First-principles data

Formula, Space group, System, Functional, Result
ZnN6, C2, -1% biaxial strain in the (001) plane, HSE, maximum distance from N to its first-shell neighbors 1.220 Å; strain perpendicular to the (001) plane 0.625 %
C10H9N3, P-1, at 1.5 GPa, HSE06+D3, maximum distance from N to its first-shell neighbors 1.449 Å; volume change -9.706 %